Simulation summary

DFT (r2SCAN) predicts that CsKCaBrI3 (Imm2) has an atomic volume of 46 A^3/atom. DFT (r2SCAN) predicts that ditungsten boride (W$_{2}$B) (I4/mcm) has a D(E) averaged from about 0.4 eV below to about 0.4 eV above E$_{F}$ of 0.506 states/eV per atom. PET-OMAD-S (machine-learned potential) predicts that Li$_{3}$NbSe$_{3}$Te (R3m) has an elastic modulus C$_{44}$ of 8.02 GPa, a Hill-averaged Poisson ratio of 0.253, a longitudinal sound velocity v$_{l}$ (polycrystalline) of 2.188 km s⁻¹, a shear sound speed (polycrystalline) of 1.258 km s⁻¹ and a Debye temperature Θ$_{D}$ from the average sound velocity of 133.1 K. PET-MAD-S 1.6 (machine-learned potential) gives silver aluminum telluride (AgAlTe$_{2}$) (I-42d) a formation enthalpy of -0.4 eV per atom. MACE-MPA-0 (machine-learned potential) predicts that Co2Ni2Ga3Hg (Fmmm) has an arithmetic mean of the Voigt and Reuss shear moduli of 39.70 GPa, a Hill-averaged Young's modulus of 109.5 GPa, a Γ-point frequency of the computational cell's topmost phonon branch of 260.6 cm^-1, a mixing energy relative to CoNiGa$_{2}$ and CoNiHg$_{2}$ in the P4/mmm structure of 65.05 meV atom⁻¹, a Hill-averaged Poisson ratio of 0.379 and a longitudinal sound velocity v$_{l}$ (polycrystalline) of 4.482 km s⁻¹. DFT (r2SCAN) gives triclinic Bi₂Te₂SeS (No. 2) (on the lattice of Sb2Te2SeS) a frequency of the lowest Γ-point optical mode (negative values denote imaginary frequencies) of 28.14 cm^-1. hybrid DFT (HSE06) predicts that SrCaZnTeO6 (Cm) has a calculated band-gap energy of 3.9 eV. PET-OMat-S+D3(BJ) (machine-learned potential) predicts that ceria (CeO$_{2}$) (Fm-3m) (-0.75% strain applied along the [001] axis) has an average lattice thermal conductivity at 300 K of 15.26 W/m-K, a 300 K lattice thermal conductivity (LTC) transverse to the c axis of 14.56 W/m-K, a lattice contribution to the c-axis thermal conductivity at 300 K of 16.65 W/m-K and a direction-averaged lattice contribution to the thermal conductivity at 300 K with every element isotopically pure of 15.28 W/m-K. In the lab, unstrained CeO2 (Fm-3m) shows a thermal conductivity of 11.5 W/(m K) (ceramic, 311 K, not fully dense, bulk density 6.20 g/cm3, high vacuum apparatus), a thermal conductivity of 11.5 W/(m K) (ceramic, 310.9 K, bulk density 6.20 g/cm3) and a thermal conductivity of 12 W/(m K) (300 K, technical insulator ceramic, not fully dense).